First-principles data

[DFT (PBEsol)] DyCuSi (11-20) (space group P63/mmc), 4.1 Å film: surface energy per unit area = 1.6 J/m2
[HSE06 hybrid DFT] BiSb5Te8 (space group Immm): formation energy from the elements = -0.1 eV/atom
[rVV10] Sb2SSeI2 (space group Pm), 2D sheet, 2 layers: energy of cleavage = 0.3 J/m2
[HSE06 hybrid DFT] YCu3Ga2 (space group P63/mmc): calculated band-gap energy = 0.0 eV
[revTPSS] Ge2STe (11-20) (space group R3m), 4.0 Å film: electron affinity (EA) = 3.9 eV
[vdW-DF3-opt2] Ca2Ni3GaGe4 (space group P-4m2): electronic density of states near the Fermi level (within about 0.4 eV) = 0.461 states/eV per atom
[DFT (PBEsol)] SrCaMg4Al4N8 (space group P1): volume per atom = 12 Å³ per atom
[DFT (PBEsol)] Pd3NiZn2 (010) (space group Cmmm), 12.7 Å film: electronic density of states near the Fermi level (within about 0.2 eV) = 0.768 states/eV per atom, spin polarization near the Fermi level = -47.94 %, maximum site-projected spin moment = 0.405 μB